rev-vdW-DF2 run on CH3O adsorbed on Rh(111) precovered with 1.9 (Cp) per nm², 1.57 nm² cell finished: shortest O–Rh bond length between adsorbate and surface = 2.13 Å, length of the C–H bond in the adsorbed state = 1.10 Å, length of the C–O bond in the adsorbed state = 1.42 Å